Calculated properties

Q: What does LAK on r²SCAN geometries give for an O atom (bonded to 1 In and 2 Ga at 1.83 to 2.13 Å) in amorphous In-Ga-Zn oxide (In:Ga:Zn = 1:2:1) (defect-free, quenched sample 3) (remark: such values missed their lab check; a learned potential made the glass)?
A: The ¹⁷O C_Q is 3.21 MHz.

Q: What does LAK on r²SCAN geometries give for an O atom (of a hydroxyl; neighbours Ga at 1.92 Å (which has 4 O), Ga at 1.92 Å (4 O); H at 0.983 Å; 0.98 Å from the defect) at interstitial H (charge -1; as a hydroxyl; nearest metals Ga at 2.3 Å, Ga at 2.4 Å, Ga at 3.0 Å, Ga at 3.0 Å and Ga at 3.1 Å) in amorphous InGaZnO4 of low density (5.53 g/cm³) (remark: such values missed their lab check; a learned potential made the glass; metals trap two of the electrons, and in HSE06 such forms are almost never as stable as charge +1; includes a lasting rearrangement of the glass)?
A: The ¹⁷O C_Q is 7.06 MHz and the asymmetry parameter η of the electric field gradient tensor is 0.68.

Task: estimate the HSE06 on r²SCAN geometries result for an O atom (neighbours Zn at 1.94 Å (which has 4 O), In at 2.10 Å (5 O), In at 2.16 Å (5 O), Zn at 2.21 Å (4 O); 2.56 Å from the defect) at interstitial H (charge -1; as H on metal; nearest metals Zn at 1.6 Å, In at 2.1 Å, Zn at 2.6 Å, Zn at 3.2 Å and Zn at 3.2 Å) in amorphous ternary oxide containing indium and zinc in a mole ratio of 1 to 5 (remark: such values missed their lab check; a learned potential made the glass; usually not the lowest form at this charge).
Answer: ¹⁷O C_Q 3.52 MHz and asymmetry parameter η of the electric field gradient tensor 0.82

Q: What does r2SCAN give for an O atom (bonded to 1 Ga and 2 Zn; 3.11 Å from the defect) at interstitial H (charge -1; as a hydroxyl; nearest metals Zn at 2.5 Å, Zn at 2.6 Å, Zn at 2.7 Å, Zn at 3.0 Å and Zn at 3.0 Å) in amorphous ternary oxide containing gallium and zinc in a mole ratio of 1 to 5 (remark: such values missed their lab check; a learned potential made the glass; it may ionize in a larger cell; metals trap two of the electrons, and in HSE06 such forms are almost never as stable as charge +1)?
A: The ¹⁷O C_Q is 4.88 MHz and the asymmetry parameter η of the electric field gradient tensor is 0.69.

Q: What does HSE06 on r²SCAN geometries give for an O atom (bonded to 3 In and 1 Ga; 3.43 Å from the defect) at interstitial H (charge +1; as a hydroxyl; nearest metals Ga at 2.4 Å, In at 2.6 Å, Ga at 2.9 Å, In at 3.0 Å and In at 3.2 Å) in amorphous ternary oxide containing indium and gallium in a mole ratio of 1 to 1 (remark: such values missed their lab check; a learned potential made the glass)?
A: The ¹⁷O C_Q is 3.50 MHz.

Task: estimate the r2SCAN result for an O atom (bonded to 1 In, 1 Ga and 2 Zn; 3.06 Å from the defect) at interstitial H (charge +1; as a hydroxyl; nearest metals Zn at 2.2 Å, Ga at 2.5 Å, Ga at 2.8 Å, Zn at 2.8 Å and In at 3.0 Å) in amorphous In-Ga-Zn oxide (In:Ga:Zn = 3:1:2) (remark: such values missed their lab check; a learned potential made the glass).
Answer: ¹⁷O C_Q 2.52 MHz and asymmetry parameter η of the electric field gradient tensor 0.57

Task: estimate the r2SCAN result for an O atom (bonded to 3 Ga; 2.40 Å from the defect) (the higher in coupling of 2 such) at an O vacancy holding two H (charge 0; as two H on metals; the missing O was bonded to 4 Ga; nearest metals Ga at 1.8 Å, Ga at 2.1 Å, Ga at 2.2 Å, Ga at 2.3 Å and Ga at 3.2 Å) in amorphous-phase Ga2O3 (remark: such values missed their lab check; a learned potential made the glass).
Answer: ¹⁷O C_Q 5.66 MHz and asymmetry parameter η of the electric field gradient tensor 0.40

Q: What does r2SCAN give for an O atom (bonded to 1 In, 1 Ga and 1 Zn at 1.83 to 2.15 Å) in non-crystalline In–Ga–Zn oxide with [In]:[Ga]:[Zn] = 1:3:2 (quenched structure 5, no defects) (remark: such values missed their lab check; a learned potential made the glass)?
A: The ¹⁷O C_Q is 5.31 MHz and the asymmetry parameter η of the electric field gradient tensor is 0.52.

Task: estimate the r2SCAN result for an O atom (bonded to 1 Ga and 3 Zn; 2.74 Å from the defect) at an O vacancy holding one H (charge +1; as H on metal; the missing O was bonded to 1 In and 3 Zn; nearest metals Zn at 1.7 Å, Zn at 1.9 Å, In at 2.2 Å, Zn at 2.5 Å and Ga at 3.6 Å) in non-crystalline In–Ga–Zn oxide with [In]:[Ga]:[Zn] = 1:1:4 (remark: such values missed their lab check; a learned potential made the glass).
Answer: ¹⁷O C_Q -3.15 MHz and asymmetry parameter η of the electric field gradient tensor 0.32

Task: estimate the LAK on r²SCAN geometries result for an O atom (bonded to 1 In and 3 Zn at 1.88 to 2.14 Å) in non-crystalline In–Ga–Zn oxide with [In]:[Ga]:[Zn] = 1:1:2 (quenched structure 6, no defects) (remark: such values missed their lab check; a learned potential made the glass).
Answer: ¹⁷O C_Q -1.18 MHz

Q: What does LAK on r²SCAN geometries give for an O atom (of a hydroxyl; neighbours Zn at 1.96 Å (which has 3 O), Ga at 1.96 Å (5 O), Zn at 2.24 Å (5 O); H at 1.004 Å; 1.0 Å from the defect) at interstitial H (charge -1; as a hydroxyl; nearest metals Ga at 2.4 Å, Zn at 2.4 Å, Zn at 2.6 Å, Zn at 2.7 Å and Zn at 2.9 Å) in amorphous In-Ga-Zn oxide (In:Ga:Zn = 2:1:2) (remark: such values missed their lab check; a learned potential made the glass; metals trap two of the electrons, and in HSE06 such forms are almost never as stable as charge +1; includes a lasting rearrangement of the glass; the sign means little, as η is near 1)?
A: The ¹⁷O C_Q is -4.74 MHz and the asymmetry parameter η of the electric field gradient tensor is 0.87.

Q: What does LAK on r²SCAN geometries give for an O atom (bonded to 2 In and 1 Ga; 3.27 Å from the defect) at interstitial H (charge +1; as a hydroxyl; nearest metals In at 2.6 Å, Ga at 2.6 Å, In at 2.7 Å, Ga at 2.8 Å and In at 2.8 Å) in non-crystalline In–Ga–Zn oxide with [In]:[Ga]:[Zn] = 2:1:1 (remark: such values missed their lab check; a learned potential made the glass)?
A: The ¹⁷O C_Q is 3.26 MHz.

Q: What does HSE06 on r²SCAN geometries give for an O atom (bonded to 3 Ga; 3.59 Å from the defect) at interstitial H (charge -1; as a hydroxyl; nearest metals Zn at 2.5 Å, Ga at 2.5 Å, In at 2.7 Å, Ga at 2.8 Å and Ga at 2.8 Å) in non-crystalline In–Ga–Zn oxide with [In]:[Ga]:[Zn] = 2:2:1 (remark: such values missed their lab check; a learned potential made the glass; metals trap two of the electrons, and in HSE06 such forms are almost never as stable as charge +1)?
A: The ¹⁷O C_Q is 5.27 MHz.

Task: estimate the LAK on r²SCAN geometries result for an O atom (bonded to 3 In and 1 Zn at 2.11 to 2.21 Å) in amorphous In-Ga-Zn oxide (In:Ga:Zn = 4:2:3) (defect-free, quenched sample 2) (remark: such values missed their lab check; a learned potential made the glass).
Answer: ¹⁷O C_Q -3.20 MHz

Q: What does LAK on r²SCAN geometries give for an O atom (bonded to 4 In; 2.67 Å from the defect) at an O vacancy holding one H (charge +1; as H on metal; the missing O was bonded to 1 In and 3 Zn; nearest metals In at 2.0 Å, Zn at 2.1 Å, Zn at 2.2 Å, Zn at 2.7 Å and Zn at 3.2 Å) in non-crystalline In–Ga–Zn oxide with [In]:[Ga]:[Zn] = 3:1:1 (remark: such values missed their lab check; a learned potential made the glass)?
A: The ¹⁷O C_Q is 2.86 MHz.

Task: estimate the LAK on r²SCAN geometries result for an O atom (bonded to 2 In and 2 Zn; 2.93 Å from the defect) at an O vacancy holding one H (charge +1; as H on metal; the missing O was bonded to 3 In and 1 Zn; nearest metals In at 2.0 Å, In at 2.2 Å, Zn at 2.3 Å, In at 2.4 Å and Zn at 3.2 Å) in amorphous In-Ga-Zn oxide (In:Ga:Zn = 4:1:1) (remark: such values missed their lab check; a learned potential made the glass; the sign means little, as η is near 1).
Answer: ¹⁷O C_Q -2.43 MHz